{"compound": "a-Si3N4 with 4.3 NH2/nm² and 4.3 NH/nm²", "system": "reaction N-H* + HfCp(OMe)3 → N-Hf(C5H5)(OMe)2* + MeOH (HfCp(OMe)3 = (cyclopentadienyl)trimethoxohafnium), 1.16 nm² of surface per supercell", "method": "r2SCAN+rVV10", "remark": "its edge-sharing tetrahedra may be unusually reactive; one patch of a glass that a learned potential made; the slab has a lower form", "interatomic distance across the newly formed Hf–N bond in the relaxed product [angstrom]": 2.08}